Computed values

* Pt8Ge3Si5 (Pm, #6): PBEsol electronic density of states near the Fermi level (within about 0.4 eV) 0.279 states/eV per atom